compound; symmetry; system; method; mean outward shift of the defect site's first shell of neighbours [Å]; largest shift of a host atom [Å]
α-silver gallium oxide; -; neutral Ga on the Ag site (Ga_Ag), simulation box of 28 atoms; PBEsol; 0.043; 0.043
Sn4S5Se3; P3m1; neutral S vacancy (site 1 of 5), 36-atom cell; PBE+D3(BJ); 0.082; 0.646
ordered Ge0.5Si2.5N4; #6; neutral Si vacancy defect (Vac_Si) (site 5 of 5), simulation box of 28 atoms; PBEsol; 0.119; 0.228
HfZr4C2N3; #8; neutral N vacancy defect (Vac_N) (site 3 of 3), simulation box of 30 atoms; PBE; 0.070; 0.081
GaAl2Sb3 (gallium aluminum antimonide); #156; neutral Sb on the Ga site (Sb_Ga), simulation box of 24 atoms; PBE; 0.239; 0.241
ThOS (thorium oxysulfide); #129; neutral O vacancy defect (Vac_O), simulation box of 24 atoms; r2SCAN; 0.047; 0.048
ordered W0.75Mo0.25SSe; #6; neutral Se on the W site (Se_W) (site 1 of 3), simulation box of 24 atoms; PBE+D3(BJ); 0.074; 0.147
C15b Laves phase MgCu4Sn; -; neutral Sn vacancy defect (Vac_Sn), simulation box of 24 atoms; PBEsol; -0.048; 0.297
intermetallic ScAgSn; #157; neutral Sn vacancy defect (Vac_Sn) (next to 6 Ag and 3 Sc), simulation box of 27 atoms; r2SCAN; -0.315; 0.560
ordered GaAs0.8Sb0.2; #8; neutral As on the Ga site (As_Ga) (site 5 of 5), simulation box of 30 atoms; PBEsol; 0.100; 0.154
TaSi2 (tantalum disilicide); #153; neutral Ta vacancy defect (Vac_Ta), simulation box of 27 atoms; PBE; -0.076; 0.171
cubic perovskite BaNbO3; Pm-3m; neutral Nb vacancy, 40-atom cell; PBEsol; 0.153; 0.174
SnSi5C6; #8; neutral Si vacancy defect (Vac_Si) (site 1 of 5), simulation box of 36 atoms; r2SCAN; -0.007; 0.600
ordered Si0.5Ge2.5N4; #9; neutral Ge vacancy defect (Vac_Ge) (site 3 of 5), simulation box of 28 atoms; PBEsol; 0.088; 0.289
Mg2GaAl3O8; P1; neutral Ga-on-Al antisite (site 2 of 3), 28-atom cell; r2SCAN; 0.056; 0.068
L10 PtPd; -; neutral Pt on the Pd site (Pt_Pd), biaxial ε∥ = -0.75% on (001), 32 atoms/cell; PBE; -0.001; 0.014
Ag2Cu3Se4 (silver copper selenide); #215; neutral Ag vacancy defect (Vac_Ag) (site 2 of 2), simulation box of 36 atoms; PBEsol; -0.289; 0.289
CuInTe2 (copper indium telluride); #122; neutral In vacancy defect (Vac_In), simulation box of 32 atoms; LDA; -0.271; 0.284
CoNiSi4; P4/mmm; neutral Ni vacancy, 24-atom cell; PBE; -0.051; 0.194
AgScS2 (silver scandium sulfide); #160; neutral S vacancy defect (Vac_S) (4-fold site), simulation box of 28 atoms; PBE; -0.422; 1.878
TiPdSi2 (titanium palladium silicide); #26; neutral Ti vacancy defect (Vac_Ti), simulation box of 32 atoms; PBEsol; -0.078; 0.132
WTiN2; P-3m1; neutral W vacancy, 36-atom cell; PBEsol; 0.054; 0.219
YNbO4 (yttrium niobate); #13; neutral Nb vacancy defect (Vac_Nb), simulation box of 24 atoms; PBEsol; 0.238; 0.641
α-bismuth ferrite; -; neutral Bi vacancy defect (Vac_Bi), simulation box of 30 atoms; PBE; 0.248; 0.372
TaNb2N3 (tantalum niobium nitride); #187; neutral Ta on the Nb site (Ta_Nb), simulation box of 24 atoms; PBEsol; -0.009; 0.010
ScHf3Al12; P4mm; neutral Al vacancy (site 1 of 8), 32-atom cell; PBE; -0.024; 0.106
ordered CaTe0.75Se0.25; #221; neutral Se vacancy defect (Vac_Se), simulation box of 32 atoms; PBEsol; 0.219; 0.219
ordered Ge0.5Si0.5O2; #65; neutral Si vacancy defect (Vac_Si), simulation box of 48 atoms; PBEsol; 0.133; 0.206
ZrBeSi (zirconium beryllium silicide); #194; neutral Be on the Si site (Be_Si), simulation box of 24 atoms; PBEsol; -0.070; 0.070
intermetallic Ru2Al3; #139; neutral Al on the Ru site (Al_Ru), simulation box of 25 atoms; r2SCAN; 0.035; 0.129
CrN (chromium nitride); #139; neutral Cr vacancy defect (Vac_Cr), simulation box of 32 atoms; LDA; 0.030; 0.117
LiFeAs; P4/nmm; neutral Fe vacancy, 24-atom cell; PBEsol; -0.092; 0.131